Relaxed structures from a DFT study of Ir on B's site in Al7BN8 (Cm)

They can include metastable forms and reference structures, such as a clean host or a free molecule. Learned potentials proposed many of the starting structures, and made any amorphous part.

A periodic cell (Al42B5IrN48, net moment 2 μB), relaxed in DD-RSH-CAM:
96
Lattice="9.7657 0 0.0055 4.8829 -9.1373 0.0027 -0.0177 0 -10.5579" pbc="T T T"
Al 4.996 -6.079 -10.539
N 12.893 -6.092 -10.534
Al 9.878 -3.059 -10.537
N 8.01 -3.046 -10.536
N 3.118 0 -10.522
Al 5.003 -0.001 -10.543
Al 7.353 -7.581 -9.724
N 10.405 -7.589 -9.679
Al 12.264 -7.59 -9.671
Al 2.471 -1.557 -9.728
N 5.522 -1.55 -9.682
Al 7.381 -1.547 -9.674
N 5.473 -7.629 -9.638
Al 2.477 -4.619 -9.641
N 10.359 -4.599 -9.621
N 5.476 -4.538 -9.624
Al 7.36 -4.52 -9.639
N 10.357 -1.509 -9.635
N 8.035 -7.331 -8.022
N 3.152 -1.809 -8.026
Al 4.902 -7.59 -7.864
Al 9.886 -7.524 -7.915
Al 5.003 -1.614 -7.918
Al 9.785 -1.548 -7.861
N 12.74 -7.512 -7.798
N 3.021 -4.782 -7.787
Al 4.933 -4.592 -7.85
Al 9.815 -4.547 -7.847
N 7.904 -4.356 -7.784
N 7.855 -1.627 -7.801
N 5.529 -6.097 -6.992
N 10.603 -6.066 -6.993
B 12.214 -6.089 -6.994
Al 7.364 -5.978 -6.98
Al 2.481 -3.16 -6.982
N 5.721 -3.071 -6.997
B 7.33 -3.047 -6.997
N 10.411 -3.041 -6.99
N 0.662 0 -7.012
Ir 2.733 -0.001 -7.044
N 5.322 -0.001 -6.995
Al 7.302 -0.001 -6.974
N 12.752 -6.098 -5.395
N 7.87 -3.04 -5.397
Al 4.877 -6.093 -5.274
N 8.004 -6.091 -5.25
N 3.122 -3.046 -5.253
Al 5.006 -3.048 -5.252
Al 9.76 -3.045 -5.271
N 7.958 0 -5.253
Al 9.888 -6.09 -5.248
Al 0.084 0 -5.232
Al 4.901 0 -5.153
N 3.061 0 -4.955
N 5.497 -4.595 -4.36
Al 7.378 -4.587 -4.364
Al 2.495 -4.55 -4.366
N 10.38 -4.542 -4.357
N 5.472 -7.587 -4.341
N 10.405 -7.608 -4.33
Al 12.268 -7.633 -4.346
Al 7.355 -7.533 -4.266
Al 2.473 -1.604 -4.269
N 10.355 -1.55 -4.338
N 5.523 -1.529 -4.333
Al 7.386 -1.505 -4.348
Al 4.954 -7.624 -2.56
Al 9.844 -7.587 -2.56
Al 4.961 -4.563 -2.583
Al 9.843 -4.575 -2.58
Al 4.961 -1.551 -2.563
Al 9.837 -1.514 -2.556
N 12.807 -7.748 -2.503
N 7.923 -7.438 -2.459
N 7.927 -4.679 -2.532
N 3.044 -4.458 -2.534
N 3.041 -1.697 -2.463
N 7.925 -1.39 -2.506
N 5.708 -6.085 -1.732
B 7.354 -6.071 -1.707
N 10.437 -6.077 -1.711
Al 12.272 -6.091 -1.698
B 2.472 -3.071 -1.708
N 5.555 -3.06 -1.715
N 10.591 -3.053 -1.729
Al 7.39 -3.047 -1.701
N 0.678 0 -1.716
Al 2.515 0 -1.704
N 5.707 0.001 -1.742
B 7.348 0 -1.722
N 7.863 -6.045 -0.164
N 2.98 -3.095 -0.168
N 7.887 0 -0.136
Al 9.764 -6.084 -0.006
Al 4.881 -3.054 -0.01
Al 0.014 -0.001 -0.003

A periodic cell (Al42B5IrN48, charge -1, net moment 3 μB), relaxed in DD-RSH-CAM:
96
Lattice="9.7657 0 0.0055 4.8829 -9.1373 0.0027 -0.0177 0 -10.5579" pbc="T T T"
Al 9.748 -6.091 -10.55
Al 4.866 -3.047 -10.553
Al 5.004 -6.079 -10.532
N 12.899 -6.086 -10.529
N 8.016 -3.052 -10.532
Al 9.888 -3.059 -10.53
Al 0.008 0 -10.544
N 3.122 0 -10.519
Al 5.007 -0.001 -10.536
Al 7.374 -7.584 -9.693
N 10.411 -7.592 -9.677
Al 12.261 -7.583 -9.663
Al 2.492 -1.554 -9.696
Al 7.379 -1.555 -9.666
N 5.528 -1.546 -9.679
N 5.484 -7.624 -9.629
Al 2.484 -4.612 -9.63
N 10.365 -4.601 -9.616
N 5.482 -4.537 -9.619
Al 7.367 -4.525 -9.628
N 10.367 -1.513 -9.627
N 8.084 -7.325 -8.022
N 3.202 -1.814 -8.026
Al 4.861 -7.572 -7.864
Al 9.91 -7.567 -7.886
Al 5.027 -1.572 -7.889
Al 9.745 -1.566 -7.861
N 12.725 -7.466 -7.805
N 3.025 -4.774 -7.78
Al 4.938 -4.582 -7.841
Al 9.82 -4.557 -7.838
N 7.907 -4.364 -7.777
N 7.843 -1.671 -7.808
N 5.538 -6.095 -6.991
N 10.606 -6.064 -6.985
B 12.21 -6.091 -7.006
Al 7.382 -6.002 -6.985
Al 2.499 -3.136 -6.988
N 5.724 -3.074 -6.988
B 7.327 -3.047 -7.008
N 10.421 -3.042 -6.989
N 0.354 0 -7.012
Ir 2.507 -0.001 -7.039
N 5.498 -0.001 -6.985
Al 7.394 -0.001 -6.961
N 12.762 -6.099 -5.383
N 7.879 -3.039 -5.386
Al 4.887 -6.1 -5.271
Al 9.77 -3.038 -5.269
N 8.008 -6.09 -5.244
Al 9.892 -6.089 -5.245
Al 5.009 -3.05 -5.248
N 3.126 -3.049 -5.247
Al 0.038 0 -5.216
Al 4.929 -0.001 -5.197
N 7.933 0 -5.194
N 3.109 0 -4.943
Al 2.502 -4.55 -4.367
N 5.503 -4.598 -4.353
Al 7.384 -4.588 -4.364
N 10.386 -4.54 -4.351
N 5.484 -7.594 -4.335
Al 7.376 -7.553 -4.275
N 10.403 -7.6 -4.321
Al 12.258 -7.627 -4.33
Al 2.493 -1.585 -4.277
N 5.521 -1.538 -4.324
Al 7.375 -1.511 -4.333
N 10.367 -1.544 -4.333
Al 4.962 -7.624 -2.556
Al 9.843 -7.589 -2.558
Al 4.965 -4.563 -2.578
Al 9.848 -4.576 -2.576
Al 4.96 -1.55 -2.562
Al 9.845 -1.514 -2.553
N 12.813 -7.745 -2.488
N 7.923 -7.436 -2.452
N 7.932 -4.676 -2.529
N 3.05 -4.461 -2.531
N 3.041 -1.702 -2.455
N 7.931 -1.393 -2.49
N 5.712 -6.084 -1.726
B 7.36 -6.077 -1.698
N 10.439 -6.078 -1.703
Al 12.276 -6.088 -1.69
B 2.477 -3.062 -1.7
N 5.557 -3.06 -1.706
N 10.595 -3.054 -1.724
Al 7.393 -3.05 -1.693
N 0.681 0 -1.707
Al 2.519 0 -1.696
N 5.712 0 -1.736
B 7.356 0 -1.71
N 7.865 -6.047 -0.161
N 2.983 -3.092 -0.164
N 7.897 0 -0.121

A periodic cell (Al42B5IrN48, charge -2, net moment 2 μB), relaxed in DD-RSH-CAM:
96
Lattice="9.7657 0 0.0055 4.8829 -9.1373 0.0027 -0.0177 0 -10.5579" pbc="T T T"
Al -0.002 0 -10.555
Al 4.999 -6.072 -10.534
Al 9.725 -6.109 -10.539
N 12.89 -6.075 -10.525
N 8.008 -3.063 -10.529
Al 9.882 -3.067 -10.532
Al 4.842 -3.03 -10.542
Al 5.012 -0.001 -10.544
N 10.422 -7.601 -9.674
Al 12.27 -7.58 -9.66
Al 7.387 -1.558 -9.663
N 5.54 -1.538 -9.677
Al 7.354 -7.658 -9.641
N 5.454 -7.619 -9.648
Al 2.477 -4.595 -9.628
N 10.354 -4.609 -9.615
N 5.471 -4.529 -9.618
Al 7.359 -4.542 -9.625
Al 2.471 -1.48 -9.645
N 10.336 -1.519 -9.646
N 8.123 -7.241 -8.038
N 3.24 -1.9 -8.045
Al 4.878 -7.584 -7.868
Al 9.919 -7.568 -7.881
Al 5.036 -1.571 -7.884
Al 9.763 -1.552 -7.866
N 12.733 -7.468 -7.8
N 3.024 -4.786 -7.773
Al 4.934 -4.577 -7.84
Al 9.816 -4.561 -7.837
N 7.906 -4.352 -7.771
N 7.852 -1.669 -7.804
Ir 2.513 -0.005 -7.32
N 5.54 -6.093 -6.993
N 10.617 -6.063 -6.981
B 12.216 -6.093 -7.006
Al 7.384 -5.987 -6.975
Al 2.501 -3.151 -6.978
N 5.735 -3.075 -6.984
B 7.332 -3.045 -7.009
N 10.423 -3.044 -6.991
N 0.369 0.001 -7.011
N 5.509 -0.001 -6.972
Al 7.404 -0.001 -6.954
N 12.769 -6.1 -5.379
N 7.887 -3.038 -5.382
Al 4.891 -6.099 -5.271
Al 9.774 -3.039 -5.269
N 8.011 -6.081 -5.236
Al 9.895 -6.091 -5.245
N 3.129 -3.057 -5.24
Al 5.012 -3.048 -5.248
Al 0.071 0 -5.221
Al 4.893 0 -5.189
N 7.956 0 -5.191
N 3.126 0.001 -4.81
Al 2.504 -4.555 -4.358
N 5.505 -4.596 -4.35
Al 7.387 -4.582 -4.355
N 5.483 -7.586 -4.332
Al 7.378 -7.554 -4.27
N 10.414 -7.596 -4.323
Al 12.265 -7.63 -4.332
N 10.388 -4.542 -4.347
Al 2.495 -1.583 -4.273
N 10.367 -1.552 -4.33
N 5.532 -1.541 -4.326
Al 7.382 -1.508 -4.334
Al 4.96 -7.62 -2.556
Al 9.829 -7.589 -2.567
Al 4.959 -4.561 -2.574
Al 9.842 -4.577 -2.571
Al 4.946 -1.549 -2.57
Al 9.844 -1.518 -2.554
N 12.811 -7.745 -2.486
N 7.931 -4.659 -2.526
N 3.048 -4.478 -2.53
N 7.93 -1.392 -2.488
N 7.911 -7.403 -2.446
N 3.028 -1.734 -2.449
N 5.703 -6.08 -1.726
B 7.356 -6.091 -1.679
N 10.429 -6.082 -1.697
Al 12.267 -6.091 -1.684
N 5.546 -3.055 -1.7
N 10.586 -3.058 -1.723
B 2.473 -3.046 -1.682
Al 7.384 -3.046 -1.688
N 0.682 0 -1.717
Al 2.524 0 -1.733
N 5.713 0 -1.746
B 7.351 -0.001 -1.715
N 7.846 -6.065 -0.151
N 2.963 -3.073 -0.155
N 7.892 0 -0.128
N 3.161 0 -0.021

A periodic cell (Al42B5IrN48, charge -3, net moment 1 μB), relaxed in DD-RSH-CAM with forces of up to 0.12 eV/Å left:
96
Lattice="9.7657 0 0.0055 4.8829 -9.1373 0.0027 -0.0177 0 -10.5579" pbc="T T T"
Al 0 0 -10.556
Al 4.997 -6.07 -10.528
Al 9.711 -6.117 -10.526
N 12.884 -6.068 -10.516
N 8.002 -3.069 -10.52
Al 9.88 -3.068 -10.526
Al 4.828 -3.02 -10.529
Al 5.012 -0.001 -10.546
N 5.448 -7.618 -9.654
N 10.425 -7.605 -9.669
N 5.544 -1.532 -9.672
N 10.331 -1.519 -9.653
Al 7.362 -7.709 -9.613
Al 12.272 -7.578 -9.646
Al 2.472 -4.577 -9.615
Al 7.354 -4.558 -9.613
N 10.345 -4.612 -9.609
N 5.462 -4.525 -9.612
Al 7.391 -1.56 -9.649
Al 2.478 -1.43 -9.619
N 8.13 -7.114 -8.063
N 3.25 -2.037 -8.077
Al 4.915 -7.59 -7.857
Al 9.883 -7.581 -7.878
Al 5 -1.559 -7.882
Al 9.804 -1.544 -7.854
N 12.75 -7.473 -7.796
N 3.01 -4.814 -7.761
Al 4.913 -4.556 -7.833
Al 9.796 -4.582 -7.83
N 7.891 -4.325 -7.76
N 7.872 -1.665 -7.799
Ir 2.631 -0.011 -7.479
N 5.274 -9.134 -7.011
N 5.526 -6.071 -6.985
N 10.618 -6.081 -6.977
B 12.216 -6.111 -7.016
Al 7.364 -5.963 -6.961
Al 2.481 -3.175 -6.964
N 5.737 -3.057 -6.979
N 10.409 -3.066 -6.982
B 7.333 -3.026 -7.019
N 5.536 -0.002 -6.962
Al 7.428 -0.001 -6.953
N 12.767 -6.107 -5.361
N 7.885 -3.031 -5.363
Al 4.883 -6.097 -5.267
Al 9.766 -3.042 -5.265
N 8.012 -6.065 -5.23
Al 9.896 -6.093 -5.246
N 3.13 -3.073 -5.234
Al 5.014 -3.044 -5.249
Al 0.095 0 -5.239
Al 4.888 -0.001 -5.196
N 7.97 0 -5.182
N 3.131 0.001 -4.798
N 5.485 -7.582 -4.334
Al 7.378 -7.55 -4.294
N 10.415 -7.598 -4.32
Al 12.266 -7.634 -4.326
Al 2.503 -4.564 -4.349
N 5.504 -4.593 -4.344
Al 7.385 -4.574 -4.346
N 10.388 -4.545 -4.341
Al 2.496 -1.586 -4.298
N 10.369 -1.555 -4.332
N 5.534 -1.54 -4.323
Al 7.384 -1.504 -4.329
Al 4.96 -7.617 -2.561
Al 9.821 -7.591 -2.568
Al 4.954 -4.558 -2.568
Al 9.836 -4.58 -2.566
Al 4.938 -1.547 -2.571
Al 9.844 -1.52 -2.558
N 12.812 -7.744 -2.479
N 7.903 -7.391 -2.465
N 7.927 -4.651 -2.521
N 3.045 -4.487 -2.525
N 3.02 -1.745 -2.47
N 7.931 -1.393 -2.482
Al 2.521 0 -1.773
N 5.694 -6.078 -1.725
B 7.353 -6.094 -1.676
N 10.422 -6.086 -1.689
Al 12.262 -6.093 -1.674
N 5.539 -3.05 -1.693
N 10.578 -3.06 -1.723
B 2.47 -3.044 -1.68
Al 7.379 -3.043 -1.677
N 0.677 0.001 -1.727
N 5.717 0 -1.749
B 7.351 0 -1.708
N 7.836 -6.073 -0.16
N 2.954 -3.065 -0.166
N 3.178 0 -0.092
N 7.893 0 -0.127

A periodic cell (Al42B5IrN48, charge -4), relaxed in DD-RSH-CAM:
96
Lattice="9.7657 0 0.0055 4.8829 -9.1373 0.0027 -0.0177 0 -10.5579" pbc="T T T"
Al 4.975 -6.067 -10.539
N 12.866 -6.088 -10.535
Al 9.858 -3.071 -10.536
N 7.984 -3.049 -10.538
N 5.483 -7.616 -9.67
Al 7.378 -7.597 -9.725
N 10.405 -7.607 -9.703
Al 12.252 -7.591 -9.658
Al 2.496 -1.541 -9.727
N 5.523 -1.532 -9.706
Al 7.37 -1.546 -9.661
N 10.366 -1.522 -9.668
Al 2.468 -4.604 -9.621
N 10.344 -4.612 -9.629
N 5.462 -4.526 -9.632
Al 7.351 -4.532 -9.619
N 8.087 -7.294 -8.097
N 3.204 -1.842 -8.099
Al 4.911 -7.58 -7.881
Al 9.86 -7.608 -7.892
Al 9.795 -1.557 -7.879
Al 4.978 -1.531 -7.895
N 12.766 -7.449 -7.827
N 3.007 -4.763 -7.783
Al 4.916 -4.556 -7.85
Al 9.799 -4.583 -7.847
N 7.888 -4.373 -7.78
N 7.885 -1.687 -7.831
N 0.414 0 -7.088
N 5.528 -6.073 -7.005
Al 7.382 -6.077 -6.987
N 10.601 -6.083 -7.013
B 12.212 -6.089 -7.025
Al 2.5 -3.061 -6.991
N 5.718 -3.056 -7.016
N 10.412 -3.065 -7.004
B 7.329 -3.049 -7.027
N 5.603 -0.001 -7.042
Al 7.462 -0.001 -6.98
Ir 2.555 0 -6.24
N 12.756 -6.1 -5.412
N 7.873 -3.037 -5.417
Al 4.867 -6.082 -5.288
Al 9.887 -6.103 -5.274
Al 9.75 -3.057 -5.286
Al 5.005 -3.036 -5.277
Al 0.199 -0.001 -5.265
Al 4.854 -0.001 -5.252
N 8.014 -6.037 -5.242
N 3.132 -3.101 -5.246
N 8.016 0 -5.22
N 10.447 -7.591 -4.376
Al 12.289 -7.646 -4.368
Al 2.488 -4.576 -4.379
N 5.497 -4.583 -4.368
Al 7.371 -4.561 -4.376
N 10.379 -4.556 -4.366
N 5.565 -1.547 -4.38
Al 7.407 -1.492 -4.371
N 5.402 -7.534 -4.304
Al 7.312 -7.545 -4.344
Al 2.43 -1.593 -4.346
N 10.287 -1.605 -4.3
N 3.295 0.001 -4.189
Al 9.754 -7.606 -2.657
Al 4.871 -1.532 -2.661
Al 4.934 -4.554 -2.596
Al 9.816 -4.584 -2.593
N 12.787 -7.764 -2.486
Al 4.936 -7.608 -2.55
N 7.909 -4.608 -2.545
N 3.026 -4.527 -2.548
Al 9.82 -1.531 -2.546
N 7.905 -1.372 -2.489
N 7.855 -7.301 -2.446
N 2.972 -1.836 -2.449
Al 2.527 0 -1.882
N 5.669 -0.001 -1.787
B 7.325 0 -1.751
N 5.669 -6.051 -1.718
B 7.335 -6.059 -1.696
N 10.396 -6.105 -1.732
Al 12.233 -6.121 -1.702
B 2.452 -3.08 -1.7
N 10.553 -3.088 -1.716
N 5.514 -3.032 -1.735
Al 7.35 -3.016 -1.705
N 0.672 0 -1.741
N 7.844 -6.018 -0.172
N 2.961 -3.119 -0.174
N 3.117 0 -0.065
N 7.892 0 -0.127
Al 9.739 -6.109 -0.007
Al 4.857 -3.029 -0.01
Al 0.031 0 -0.011
Al 5.001 -0.001 -0.028

A periodic cell (Al42B5IrN48, charge +4, net moment 2 μB), relaxed in DD-RSH-CAM with forces of up to 0.19 eV/Å left:
96
Lattice="9.7657 0 0.0055 4.8829 -9.1373 0.0027 -0.0177 0 -10.5579" pbc="T T T"
N 7.998 -9.135 -10.523
Al 9.884 -9.136 -10.541
Al 4.985 -6.079 -10.537
N 12.886 -6.094 -10.541
Al 9.877 -3.054 -10.524
N 8.016 -3.042 -10.529
Al 7.324 -7.607 -9.758
Al 2.444 -1.537 -9.799
N 10.379 -7.584 -9.667
Al 12.251 -7.586 -9.683
Al 2.476 -4.624 -9.656
Al 7.354 -4.519 -9.65
N 5.497 -1.556 -9.673
Al 7.374 -1.54 -9.681
N 5.47 -7.635 -9.633
N 10.363 -4.593 -9.628
N 5.483 -4.546 -9.63
N 10.358 -1.495 -9.627
N 8.017 -7.565 -7.902
Al 9.976 -7.553 -7.894
Al 4.873 -7.546 -7.892
Al 4.944 -4.597 -7.865
Al 9.827 -4.551 -7.861
N 3.106 -1.578 -7.933
Al 5.129 -1.592 -7.897
Al 9.751 -1.595 -7.887
N 12.738 -7.501 -7.801
N 3.034 -4.748 -7.805
N 7.915 -4.4 -7.797
N 7.852 -1.635 -7.803
N 5.613 -9.134 -7.006
Al 12.228 -9.132 -6.972
N 5.53 -6.105 -6.993
N 10.595 -6.059 -6.99
B 12.207 -6.085 -6.985
Al 7.344 -5.973 -6.967
Al 2.466 -3.202 -6.954
N 5.713 -3.087 -6.995
B 7.329 -3.066 -6.987
N 10.421 -3.034 -6.994
Ir 2.675 -0.041 -6.993
N 5.407 -0.005 -6.985
N 12.735 -6.092 -5.405
N 7.861 -3.044 -5.413
Al 4.858 -6.096 -5.28
N 8.003 -6.099 -5.263
N 3.123 -3.041 -5.261
Al 9.75 -3.034 -5.279
N 7.908 -9.115 -5.174
Al 9.888 -6.084 -5.246
Al 5.007 -3.057 -5.249
Al 0.049 -0.003 -5.18
Al 5.014 -0.002 -5.18
N 7.96 -0.001 -5.249
Al 2.505 -4.557 -4.373
N 5.487 -4.604 -4.358
Al 7.353 -4.588 -4.426
N 10.363 -4.526 -4.356
Al 7.379 -1.511 -4.35
N 5.473 -7.591 -4.345
N 10.38 -7.61 -4.332
Al 12.26 -7.627 -4.341
N 5.505 -1.529 -4.339
N 10.378 -1.543 -4.342
Al 7.323 -7.467 -4.244
Al 2.466 -1.665 -4.239
Al 4.937 -7.629 -2.554
Al 9.846 -7.594 -2.556
Al 4.945 -4.572 -2.583
Al 10.029 -4.52 -2.567
Al 4.987 -1.544 -2.559
Al 9.835 -1.489 -2.554
N 12.792 -7.742 -2.505
N 7.925 -7.472 -2.47
N 7.825 -4.773 -2.524
N 3.018 -4.438 -2.528
N 3.067 -1.672 -2.471
N 7.934 -1.386 -2.527
N 5.557 -9.128 -1.707
N 10.593 -9.133 -1.735
B 12.218 -9.11 -1.711
N 5.706 -6.094 -1.731
B 7.325 -6.136 -1.675
N 10.408 -6.065 -1.715
Al 12.267 -6.095 -1.693
B 2.488 -3.057 -1.703
N 5.585 -3.079 -1.731
Al 7.409 -2.963 -1.665
N 10.608 -3.004 -1.709
Al 2.507 -0.003 -1.702
N 3 -3.082 -0.153
N 12.749 -9.135 -0.14
N 7.86 -6.071 -0.141
Al 14.638 -9.131 0.001
Al 9.761 -6.077 0.004
Al 4.9 -3.07 -0.013

A periodic cell (Al42B5IrN48, charge -2), relaxed in DD-RSH-CAM:
96
Lattice="9.7657 0 0.0055 4.8829 -9.1373 0.0027 -0.0177 0 -10.5579" pbc="T T T"
Al 4.839 -3.039 -10.552
Al 0.008 0 -10.556
Al 5.001 -6.077 -10.528
Al 9.721 -6.101 -10.548
N 12.889 -6.082 -10.518
N 8.007 -3.056 -10.521
Al 9.884 -3.062 -10.525
Al 5.008 -0.001 -10.547
N 10.418 -7.594 -9.677
Al 12.271 -7.588 -9.657
Al 7.388 -1.551 -9.659
N 5.535 -1.544 -9.68
Al 7.369 -7.661 -9.635
N 5.467 -7.624 -9.642
Al 2.475 -4.595 -9.617
N 10.349 -4.609 -9.609
N 5.467 -4.53 -9.612
Al 7.358 -4.543 -9.615
Al 2.485 -1.479 -9.641
N 10.35 -1.514 -9.639
N 8.089 -7.132 -8.045
N 3.202 -2.004 -8.049
Al 4.917 -7.602 -7.857
Al 9.87 -7.511 -7.909
Al 4.984 -1.627 -7.913
Al 9.802 -1.535 -7.855
N 12.741 -7.51 -7.791
N 3.012 -4.819 -7.761
Al 4.915 -4.577 -7.836
Al 9.797 -4.561 -7.832
N 7.892 -4.319 -7.758
N 7.859 -1.628 -7.794
Ir 2.771 0 -7.335
N 5.521 -9.136 -7.051
N 5.521 -6.085 -6.984
N 10.617 -6.069 -6.978
B 12.218 -6.102 -6.995
Al 2.475 -3.188 -6.951
N 5.733 -3.067 -6.982
N 10.404 -3.053 -6.981
B 7.334 -3.035 -7
N 5.33 -0.001 -7.015
Al 7.307 -0.001 -6.976
Al 7.357 -5.95 -6.947
N 12.762 -6.106 -5.373
N 7.88 -3.032 -5.376
Al 4.88 -6.093 -5.266
Al 9.763 -3.046 -5.263
Al 0.138 0 -5.273
N 7.98 -0.001 -5.253
N 8.01 -6.064 -5.222
Al 9.892 -6.093 -5.242
N 3.127 -3.073 -5.226
Al 5.009 -3.045 -5.246
Al 4.842 -0.001 -5.169
N 3.108 0 -4.716
N 5.475 -7.583 -4.341
N 10.422 -7.608 -4.338
Al 12.277 -7.642 -4.345
Al 7.366 -7.535 -4.265
Al 2.5 -4.566 -4.344
N 5.502 -4.592 -4.346
Al 7.382 -4.572 -4.341
N 10.386 -4.546 -4.343
Al 2.484 -1.602 -4.268
N 10.358 -1.554 -4.339
N 5.54 -1.53 -4.341
Al 7.395 -1.496 -4.348
Al 4.959 -7.623 -2.563
Al 9.826 -7.591 -2.576
Al 4.957 -4.562 -2.569
Al 9.84 -4.576 -2.567
Al 4.943 -1.548 -2.58
Al 9.843 -1.515 -2.56
N 12.81 -7.753 -2.494
N 7.93 -4.65 -2.519
N 3.048 -4.488 -2.522
N 7.929 -1.385 -2.496
N 7.909 -7.385 -2.443
N 3.025 -1.752 -2.447
Al 2.526 0 -1.756
N 5.697 -6.081 -1.723
B 7.357 -6.088 -1.674
N 10.43 -6.086 -1.701
Al 12.268 -6.099 -1.682
B 2.474 -3.05 -1.677
N 5.547 -3.051 -1.705
N 10.58 -3.057 -1.72
Al 7.385 -3.039 -1.685
N 0.682 0 -1.723
N 5.71 0 -1.749
B 7.35 -0.001 -1.722
N 7.844 -6.06 -0.152
N 2.962 -3.079 -0.156
N 7.895 -0.001 -0.133
N 3.162 0 -0.041

A periodic cell (Al42B5IrN48, charge -1, net moment 1 μB), relaxed in DD-RSH-CAM:
96
Lattice="9.7657 0 0.0055 4.8829 -9.1373 0.0027 -0.0177 0 -10.5579" pbc="T T T"
Al 9.741 -6.09 -10.55
Al 4.887 -9.135 -10.548
Al 4.999 -6.081 -10.527
N 12.893 -6.088 -10.521
N 8.009 -3.051 -10.527
Al 9.879 -3.063 -10.532
N 3.122 0 -10.524
Al 5.006 0.001 -10.535
Al 7.366 -7.59 -9.676
N 10.411 -7.592 -9.669
Al 12.268 -7.589 -9.653
Al 2.469 -1.56 -9.725
N 5.535 -1.548 -9.685
Al 7.389 -1.548 -9.666
N 5.478 -7.628 -9.628
Al 2.479 -4.607 -9.624
N 10.357 -4.601 -9.611
N 5.471 -4.535 -9.614
Al 7.359 -4.526 -9.618
N 10.352 -1.514 -9.636
N 3.18 -1.94 -8.09
N 8.058 -7.24 -8.02
Al 9.862 -7.526 -7.903
Al 4.997 -1.635 -7.925
Al 9.793 -1.547 -7.851
Al 4.924 -7.611 -7.844
N 12.747 -7.519 -7.788
N 3.017 -4.809 -7.769
Al 4.924 -4.592 -7.837
Al 9.807 -4.562 -7.835
N 7.898 -4.339 -7.766
N 7.856 -1.629 -7.796
Ir 2.792 -0.081 -7.098
N 5.527 -6.095 -6.981
N 10.611 -6.077 -6.982
B 12.218 -6.102 -6.988
Al 7.365 -5.975 -6.959
Al 2.478 -3.173 -6.977
N 5.727 -3.073 -6.986
N 10.407 -3.054 -6.984
B 7.332 -3.042 -6.995
N 0.661 -0.021 -7.023
N 5.32 -0.017 -7
Al 7.303 -0.006 -6.969
N 12.756 -6.097 -5.381
N 7.873 -3.029 -5.384
Al 4.878 -6.089 -5.266
Al 9.763 -3.04 -5.265
Al 4.994 -9.134 -5.249
Al 9.756 -9.128 -5.151
N 12.849 -9.135 -5.243
N 8.009 -6.066 -5.229
Al 9.891 -6.088 -5.242
N 3.125 -3.049 -5.245
Al 5.006 -3.04 -5.247
N 7.954 -9.101 -4.874
N 5.5 -4.588 -4.351
Al 7.381 -4.571 -4.351
Al 2.498 -4.549 -4.359
N 5.469 -7.58 -4.333
N 10.416 -7.603 -4.326
Al 12.275 -7.633 -4.342
Al 7.358 -7.519 -4.264
N 10.385 -4.539 -4.348
Al 2.481 -1.578 -4.286
N 5.526 -1.522 -4.331
Al 7.388 -1.495 -4.343
N 10.359 -1.546 -4.335
Al 4.955 -7.621 -2.555
Al 9.84 -7.582 -2.561
Al 4.961 -4.561 -2.576
Al 9.842 -4.572 -2.574
Al 4.956 -1.548 -2.564
Al 9.844 -1.511 -2.557
N 12.808 -7.749 -2.493
N 7.929 -4.663 -2.522
N 3.047 -4.467 -2.532
N 3.036 -1.703 -2.461
N 7.928 -1.383 -2.496
N 7.918 -7.414 -2.443
N 5.562 -9.134 -1.709
Al 7.401 -9.129 -1.703
N 10.588 -9.133 -1.735
B 12.233 -9.133 -1.712
N 5.705 -6.081 -1.722
B 7.357 -6.078 -1.687
N 10.437 -6.075 -1.701
Al 12.273 -6.09 -1.686
B 2.475 -3.06 -1.706
N 5.553 -3.056 -1.709
N 10.588 -3.052 -1.726
Al 7.39 -3.041 -1.691
N 7.858 -6.045 -0.153
N 2.976 -3.097 -0.185
N 12.777 -9.135 -0.126
Al 4.875 -3.049 -0.002
